{"compound": "step in which adsorbed CH2C(O)CHCHCHC and adsorbed O react to give adsorbed CH2C(O)CCHCHC and adsorbed OH on Pt(111)", "method": "r2SCAN+rVV10//rev-vdW-DF2", "remark": "not checked against measurements", "ΔrE for separately adsorbed species [eV]": 0.25}
{"compound": "the reaction Co(EtCp)* + H* → Co* + EtCpH* on Co/Si-terminated CoSi2(110)", "system": "EtCpH: 1-ethylcyclopentadiene", "method": "r2SCAN+rVV10//rev-vdW-DF2", "remark": "this method puts whole depositions too far uphill", "ΔrE for separately adsorbed species [eV]": -0.55}
{"compound": "CH3C(O)2CHC(CH)O(ads) → CH3C(O)2CHC(C)O(ads) + H(ads) on the Ir(100) surface", "method": "rev-vdW-DF2", "remark": "not checked against measurements", "ΔrE for separately adsorbed species [eV]": 0.02}
{"compound": "otherwise hydrogen-covered silicon (001)-(2×1) surface with SB steps in the nonrebonded configuration", "system": "reaction SiCl3* + H* → SiCl2* + HCl(g) (elimination from an adsorbed fragment; the group's Cl leaves with the other site's H) at two neighbouring atoms of a step's edge (Si-SiCl3 and Si-H), 4.73 nm² cell", "method": "RPBE//r2SCAN+rVV10", "remark": "not checked against measurements; the path's product lies well above the lowest", "reaction energy with products at infinite separation [eV]": 2.38, "E_rxn, adsorbed final state, no desorption [eV]": 2.46, "desorption energy of the volatile product [eV]": -0.07}
{"compound": "reaction Rh(MeCp)(chd)* → Rh(cyclo[CH2CHCHCHCHCH])(MeCp)* + H* on Rh(100)", "system": "chd: 1,3-cyclohexadiene", "method": "RPBE//rev-vdW-DF2", "remark": "this method puts whole depositions too far uphill; an adsorbed state has a lower form, perhaps behind a barrier; a bond is so stretched that an adsorbate may be little more than its pieces", "ΔrE for separately adsorbed species [eV]": -1.76}
{"compound": "surface reaction CH3OH_ads → CH3_ads + OH_ads on Mo(110) with an I precoverage of 6.2 × 10¹⁴ atoms/cm²", "system": "1.12 nm² cell", "method": "rev-vdW-DF2", "remark": "not checked against measurements", "ΔrE for separately adsorbed species [eV]": -1.21}
{"compound": "reaction Hf(N(CH3)2)Cp(NH)* → Hf(HN(CH3)2)CpN* on Hf/N-terminated HfN(100)", "method": "RPBE//rev-vdW-DF2", "remark": "this method puts whole depositions too far uphill", "ΔrE for separately adsorbed species [eV]": 1.73}
{"compound": "rearrangement of adsorbed Ta(NH3)F5 to adsorbed Ta(NH2)(HF)F4 on the N-terminated (10-11) surface of ε-TaN", "method": "RPBE//rev-vdW-DF2", "remark": "this method puts whole depositions too far uphill", "ΔrE for separately adsorbed species [eV]": 0.94}